First-principles data

compound	symmetry	system	method	remark	result
monoclinic ordered PtSe$_{1.5}$Te$_{0.5}$	Pm	neutral Se vacancy (site 3 of 3), 24 atoms per supercell	MS0	-	density of electronic states g(E) within roughly 0.4 eV on either side of the Fermi level 0.323 states/eV per atom
hexagonal Sc$_4$ZnC$_2$Bi (11-20)	P-6m2	5.0 Å thick film	PBEsol	-	theoretical band gap 0.00 eV
hexagonal SrCu	P6$_3$/mmc	Pd-for-Cu substitution (site 2 of 2), site fraction 1/16	rev-vdW-DF2	-	density of electronic states g(E) within roughly 0.4 eV on either side of the Fermi level 0.579 states/eV per atom
hexagonal Ca$_3$STe$_2$ (10-10)	P6$_3$/mmc	11.0 Å thick film	HSE06	-	average nearest-neighbor distance 2.931 Å; extent of the slab's atomic coordinates along the surface normal 10.78 Å; shortest interatomic distance d$_{min}$ 2.770 Å
hexagonal Ag$_3$Cu	P-6m2	-	PBEsol	-	E$_f$ 0.08 eV per atom
MgHfZn	-	thin (100)-oriented layer, thickness ≈ 8 Å	PBEsol	-	work function φ 3.59 eV
rhombohedral BaSrPtGe (11-20)	R3m	4.4 Å thick film	r2SCAN+SOC	-	theoretical band gap 0.00 eV
Pt7Cu5	P4mm	-	WC	-	density of electronic states g(E) within roughly 0.4 eV on either side of the Fermi level 1.002 states/eV per atom
tetragonal WOI$_3$	P4$_2$/mnm	neutral Cu interstitial, 40 atoms per supercell	LDA	doubtful: a missing or small moment may come from starting with too little spin, or none	net spin magnetization integrated over the cell 0.010 Bohr magnetons; largest local spin magnetic moment μ$_{spin}$ 0.004 Bohr magnetons
rhombohedral Ti$_6$GaN (11-20)	R-3	7.7 Å thick film	HSE06	-	theoretical band gap 0.00 eV
tetragonal La$_2$Au$_4$Al$_3$Si	P-4m2	Pt-for-Au substitution (site 1 of 3), site fraction 1/16	HISS	-	density of electronic states g(E) within roughly 0.4 eV on either side of the Fermi level 0.387 states/eV per atom
orthorhombic ordered SrMg$_{0.25}$Zn$_{0.75}$	Pmm2	Hf-for-Sr substitution (next to 2 Mg and 5 Zn), site fraction 1/16	vdW-DF3-opt2	doubtful: it includes the strain energy of another functional's geometry	substitution energy E$_{sub}$ 1.48 eV
Pd2AuSe3	P-3m1	Cu substituting for Au, 1 in 6	LDA	-	density of electronic states g(E) within roughly 0.4 eV on either side of the Fermi level 0.386 states/eV per atom
monoclinic Sr$_2$PbB$_3$P$_3$O$_{15}$	C2	-	revTPSS	doubtful: it includes the strain energy of another functional's geometry	E$_f$ -2.49 eV per atom
Ni3GeSe4	I-42m	(100) surface, 13.4 Å film	SG4	-	work function φ 4.63 eV
monoclinic Sr$_2$MoO$_5$	C2/m	Rb-for-Sr substitution (6-fold site), site fraction 1/8	r2SCAN	-	theoretical largest energy gap near the Fermi level 2.289 eV; theoretical energy of the lowest unoccupied state relative to the highest occupied state 0.410 eV
cubic Ir$_2$Si	Fm-3m	As-for-Si substitution, site fraction 1/8	PBEsol	-	density of electronic states g(E) within roughly 0.4 eV on either side of the Fermi level 0.756 states/eV per atom
monoclinic Ca$_5$MgTe$_6$	C2/m	-	r2SCAN	-	E$_f$ -1.75 eV per atom
Zn8S4Se3Te	Pmm2	neutral Zn vacancy (site 5 of 5), 32-atom cell	HSE06	-	theoretical largest energy gap near the Fermi level 2.163 eV; theoretical energy of the lowest unoccupied state relative to the highest occupied state 0.000 eV
triclinic Fe$_3$PdPtNi$_2$	P-1	-	EAM (force field)	-	G$_{VRH}$ 45.23 GPa; polycrystalline Young's modulus (Hill) 124.2 GPa; largest normal-mode wavenumber at the simulation cell's Brillouin-zone center 269.5 cm^-1; mixing energy relative to Fe$_3$Pt$_2$Ni$_2$ and Fe$_3$Pd$_2$Ni$_2$ in the C2/m structure 14.85 meV/atom; ν (Hill average) 0.372; longitudinal sound velocity v$_l$ (polycrystalline) 4.397 km/s
orthorhombic ordered K$_{0.5}$Li$_{0.5}$CuCl$_2$ (001)	I222	8.0 Å thick film	LDA	-	VBM depth below vacuum 5.60 eV
cubic Ba$_2$NbMoO$_6$	Fm-3m	-	HSE06	-	density of electronic states g(E) within roughly 0.4 eV on either side of the Fermi level 0.011 states/eV per atom; largest local spin magnetic moment μ$_{spin}$ 1.846 Bohr magnetons
WSSe	P-6m2	Mo substituting for W (next to 6 S), 1 in 8	rev-vdW-DF2	-	substitution energy E$_{sub}$ -0.24 eV
monoclinic Cu$_2$CoSiO$_5$	C2/m	In-for-Co substitution, site fraction 1/4	PBEsol	doubtful: the cells may be in different spin or electronic states, so their differences needn't come from the stated change	spin polarisation near the Fermi level -48.84 %; net spin magnetization integrated over the cell 11.99 Bohr magnetons